Calculated properties

## indium substituting for hafnium near the interface of amorphous HfO₂ on amorphous InGaZnO₄, layer: amorphous HfO₂, distance from interface 1: 0.4 Å, bonded atoms: 6 O
hybrid DFT (HSE06) results
remark: one site in one model; a metastable level; not converged with the cell's size; this method missed its lab check; includes rebonding
energy of the vertical 0 → -1 charge transition level measured from the valence band edge of amorphous InGaZnO₄: 2.81 eV
reorganization energy in the final charge state, q = 0 → -1: 1.66 eV
configuration coordinate displacement ΔQ for the 0/-1 transition: 11.1 amu^½ Å